rVV10 run on Ge₂InSbTe₅ (P3m1), -3% [11̄00] uniaxial strain finished: lattice constant a = 4.230 Å, lattice constant c = 17.80 Å, density = 6.021 g/cm³, mean distance to the nearest neighbour = 2.938 Å, shortest distance from Sb to its first shell of neighbours = 3.037 Å, longest distance from Sb to its first shell of neighbours = 3.211 Å; vs experiment: unstrained Ge2InSbTe5 (trigonal, P-3m1): density = 6.4356 g/cm³ (X-ray density from lattice parameters)
GGA-PBEsol run on TiO2 (P6222), -4.5% biaxial strain in the (11-20) plane finished: lattice constant a = 5.609 Å, lattice constant c = 5.992 Å, density = 2.324 g/cm³, mean distance to the nearest neighbour = 1.795 Å, shortest distance from O to its first shell of neighbours = 1.789 Å, longest distance from O to its first shell of neighbours = 1.810 Å; vs experiment: unstrained TiO2 (tetragonal 4/mmm): density = 4250 kg/m³ (single crystal)
GGA-PBEsol run on Hf₂PbBaO₆ (P4/mmm) finished: lattice constant a = 4.135 Å, lattice constant c = 8.265 Å, density = 9.372 g/cm³, mean distance to the nearest neighbour = 2.233 Å
GGA-PBEsol run on Ga₄CdZnO₈ (F4̄3m) finished: lattice constant a = 8.503 Å, density = 6.317 g/cm³, mean distance to the nearest neighbour = 2.005 Å, shortest distance from Zn to its first shell of neighbours = 2.016 Å, longest distance from Zn to its first shell of neighbours = 2.016 Å
GGA-PBE run on Ni₂PdCo (C2/m), +1% [100] uniaxial strain finished: lattice constant a = 8.563 Å, lattice constant b = 2.599 Å, lattice constant c = 4.464 Å, density = 9.624 g/cm³, mean distance to the nearest neighbour = 2.519 Å, shortest distance from Co to its first shell of neighbours = 2.522 Å
GGA-PBEsol run on TiZr₂HfO₈ (Pmm2) finished: lattice constant a = 3.543 Å, lattice constant b = 4.989 Å, lattice constant c = 7.029 Å, density = 7.173 g/cm³, mean distance to the nearest neighbour = 2.129 Å
PBE+U run on CoY₃O₆ (Cmc2₁) finished: lattice constant a = 8.901 Å, lattice constant b = 11.14 Å, lattice constant c = 5.434 Å
GGA-PBE run on NiTi₃Si₄ (Pmc2₁) finished: lattice constant a = 3.647 Å, lattice constant b = 9.616 Å, lattice constant c = 6.555 Å, density = 4.545 g/cm³, mean distance to the nearest neighbour = 2.441 Å, shortest distance from Si to its first shell of neighbours = 2.381 Å
GGA-PBE run on NbTaK₂O₆ (P4/mmm) finished: lattice constant a = 4.027 Å, lattice constant c = 8.054 Å, density = 5.696 g/cm³, mean distance to the nearest neighbour = 2.178 Å
GGA-PBEsol run on fluorite-type cobalt disilicide, -1% [111] uniaxial strain finished: lattice constant a = 5.305 Å, density = 5.122 g/cm³, mean distance to the nearest neighbour = 2.288 Å, shortest distance from Si to its first shell of neighbours = 2.288 Å, longest distance from Si to its first shell of neighbours = 2.300 Å, mean transverse strain = 0.271 %; vs experiment: unstrained CoSi2 (cubic, Fm-3m): a = 5.364 Å, density = 4.95 g/cm³
GGA-PBEsol run on GeSiCSn (R3m), +1% uniaxial strain along [0001] finished: lattice constant a = 3.719 Å, lattice constant c = 18.54 Å, density = 5.190 g/cm³, mean distance to the nearest neighbour = 2.098 Å, shortest distance from Si to its first shell of neighbours = 1.896 Å, longest distance from Si to its first shell of neighbours = 1.896 Å
PBE+D3(BJ) run on MoSSe (P3̄m1), -3% biaxial strain parallel to (0001) finished: lattice constant a = 3.115 Å, lattice constant c = 12.56 Å, density = 6.513 g/cm³, mean distance to the nearest neighbour = 2.425 Å, shortest distance from Mo to its first shell of neighbours = 2.384 Å, longest distance from Mo to its first shell of neighbours = 2.508 Å